Computed values

Compound	Case	Method	Remark	Distance of the departing carbon atom from the attacked boron atom [angstrom]	Distance between the attacked B and the F of the molecule [angstrom]	Internuclear distance r from the transferred H to the F of the attacking molecule [angstrom]	Leaving C–transferred H separation [angstrom]
amorphous SiBCN with 8 at.% H (Si28B24N54C8H10 model)	reaction B-C + HF → B-F + H-C of one molecule with one B-C bond, at one 1.61 Å bond picked as typical, with the attacked B bonded to 2 N and 1 C, and the leaving C to 1 B and 3 Si at angles of 102°, 110° and 132° to the bond, with the molecule beside it, before it reacts	r2SCAN+rVV10	the glass is a bond-switching model	1.61	3.14	1.00	3.28